| formula | symmetry | case | theory | QP gap Eg from r2SCAN-based G0W0 [eV] | smallest direct QP gap between same-spin bands from single-shot GW on r2SCAN [eV] | energy separation between spin-up and spin-down conduction band edges from one-shot GW on r2SCAN [eV] | spin splitting ΔE_VBM (G₀W₀/r²SCAN) [eV] |
|---|---|---|---|---|---|---|---|
| MgMo2O4 | Fd-3m | start: r²SCAN | G0W0 from r2SCAN | 2.19 | 2.19 | 0.00 | 0.00 |
| CoAs2O6 | P-31m | start: r²SCAN | G0W0 from r2SCAN | 3.89 | 3.90 | 0.00 | 0.00 |